Computed values

r²SCAN+rVV10 run on Ta2PtSe4S2 (C2/m, no. 12) finished: density of states at the Fermi level with spin-orbit coupling = 0.14 per eV per atom
DFT-r2SCAN run on Sr3Pb(CO3)4 (R32, no. 155) finished: average Bader volume per Sr atom = 17.8 Å³, average Bader volume per Pb atom = 23.4 Å³, average Bader volume per C atom = 3.5 Å³, average Bader volume per O atom = 17.0 Å³
DFT-r2SCAN run on Ca2Ni3Zn2 (C2/m, no. 12) finished: resistivity–mean free path product along the worst axis = 19.2 ×10⁻¹⁶ Ω m²
DFT-r2SCAN run on Ag3AuZn4 (I4/mmm, no. 139) finished: L* value = 87, CIELAB a* = 1, b* value = 8, chroma C* = 8
DFT-r2SCAN run on Ca3Mg4Au4 (Immm, no. 71) finished: elastic shear modulus = 21.1 GPa, tensile modulus = 56.4 GPa, lateral contraction ratio ν = 0.33, calculated density = 6.61 g/cm^3, modulus of hydrostatic compression = 56.8 GPa, universal elastic anisotropy (A_U) = 0.82
r²SCAN+U run on LaCu3Fe4O12 (Im-3) finished: electric field gradient (EFG) V_zz at lanthanum nuclei = 0.00 ×10²¹ V/m², electric field gradient (EFG) V_zz at copper nuclei = -14.5 ×10²¹ V/m², EFG asymmetry parameter η at the Cu site = 0.18, size of the Cu NMR quadrupolar coupling C_Q = 77.0 MHz, highest-frequency Cu NQR line = 38.7 MHz, electric field gradient (EFG) V_zz at iron nuclei = -0.134 ×10²¹ V/m²
DFT-r2SCAN run on LiSmO2 (P21/c) finished: elastic shear modulus = 67.9 GPa, tensile modulus = 172 GPa, lateral contraction ratio ν = 0.26, calculated density = 6.66 g/cm^3, modulus of hydrostatic compression = 115 GPa, universal elastic anisotropy (A_U) = 0.78; vs measured: density 6.64 g/cm³ (δ, powder, from unit cell)
DFT-r2SCAN run on NaMg3(HPO4)2(PO4) (C2/c, no. 15) finished: bulk-to-shear modulus ratio = 1.78, longitudinal wave velocity = 7.83 km s⁻¹, v_t = 4.44 km s⁻¹, mean acoustic wave velocity = 4.94 km s⁻¹, Debye temperature = 682 K, minimum phonon thermal conductivity = 2.0 W/mK
DFT-r2SCAN run on RhSi3As2 (P1) finished: energy above the hull (EAH) = 77 meV per atom, E_coh per atom = 4.49 eV/atom, calculated density = 5.18 g/cm^3
DFT-r2SCAN run on CmZrO4 (R-3m, no. 166) finished: occupation n_2p per O atom = 4.8, O 2p-band center vs. VBM (occupied states) = -2.61 eV
DFT-r2SCAN run on Ti3Ni4Al2 (P-3m1, no. 164) finished: average QTAIM charge of Ti = 1.23 e, average QTAIM charge of Ni = -1.55 e, average QTAIM charge of Al = 1.25 e
DFT-r2SCAN run on CoNi2AuN (P4/mmm, no. 123) finished: ε_2^inter(3 eV) = 13, ε_2^inter(5 eV) = 10